Computed values

When oxygen vacancy near the interface of (0001)-oriented GaN with Al2O3 (a-Al2O3/GaN(000-1) N-face, interface 2, 3.2 Å into the a-Al2O3, site bonded to 3 Al) is calculated with DFT-HSE06 (remark: one site in one model; the glass itself may hold the carrier; includes a wider rearrangement of the stack; not converged with the cell's size; a lower structure may be missing; this method missed its lab check; includes rebonding), the position of the vertical +1 → +2 level above the top of the valence band of GaN is 0.93 eV, the relaxation energy after the vertical transition from charge +1 to +2 is 1.86 eV and the mass-weighted structural difference between the equilibrium geometries in charge states +2 and +1 is 14.0 amu^½ Å.